Computed values

KNbS2 (space group P63/mmc)
functional: r²SCAN
electron mass (in the ab plane): 1.0 m_e
electron mass (along c): 0.68 m_e

RbInAl₂Cl₈ (space group R3̄)
functional: r2SCAN+rVV10
electron mass (in the ab plane): 0.69 m_e
electron mass (along c): 0.96 m_e

RbTiPo2 (space group C2/c)
functional: r2SCAN+rVV10
electron mass (along c): 0.53 m_e

strontium tin oxide (space group R3̄)
functional: r²SCAN
electron mass (in the ab plane): 0.35 m_e
electron mass (along c): 0.46 m_e

C₃H₄F₃NO (space group P2₁/c)
functional: r2SCAN+rVV10
electron mass (at 5° from c): 3.2 m_e
electron mass (at 5° from the normal to the bc plane): 4.9 m_e

CsAgCu2Se2 (space group C2/m)
functional: r2SCAN+rVV10
electron mass (along b): 0.37 m_e
electron mass (at 4° from a): 0.50 m_e
electron mass (at 4° from the normal to the ab plane): 3.3 m_e

V₄O₅F₇ (space group P2₁)
functional: r2SCAN+U
electron mass (at 3° from c): 17 m_e
electron mass (at 3° from the normal to the bc plane): 23 m_e
electron mass (along b): 24 m_e

RbMgSbS₃ (space group P2₁/m)
functional: r2SCAN+rVV10
electron mass (along b): 0.19 m_e
electron mass (at 4° from a): 2.5 m_e
electron mass (at 4° from the normal to the ab plane): 29 m_e

Na₂SrAsH (space group P4/mmm)
functional: r²SCAN
electron mass (in the ab plane): 0.45 m_e
electron mass (along c): 0.43 m_e

Sr₂CrF₆ (space group P4₂/mnm)
functional: r2SCAN+U
electron mass (in the ab plane): 1.4 m_e
electron mass (along c): 1.1 m_e

K₂NiRh₂Se₆ (space group C2/m)
functional: r²SCAN
electron mass (along b): 0.50 m_e
electron mass (at 6° from a): 0.69 m_e
electron mass (at 6° from the normal to the ab plane): 1.1 m_e

NiV₃O₈ (space group C2)
functional: r2SCAN+U
electron mass (at 12° from [10−1]): 25 m_e
electron mass (along b): 26 m_e
electron mass (at 16° from [101]): 47 m_e